Task: estimate the r²SCAN on HSE06 geometries result for a F–Nb defect pair (FO–NbZr) in monoclinic zirconium dioxide (charge 0, spin 1, on the O site with 3 Zr at a mean 2.09 Å, about C1 symmetry, nucleus: Nb with 6 O at 2.09 to 2.28 Å and 1 F at 2.22 Å, part of the defect and with the most spin) (remark: transition-metal guests' couplings missed their lab check; much of the isotropic part may be the PAW potential's error; the PAW potential put a test molecule's isotropic part far off; the orbital term is left out, and may be large; in a test radical the isotropic part was over 25% off the all-electron value).
Answer: isotropic hyperfine parameter a(⁹³Nb) -263 MHz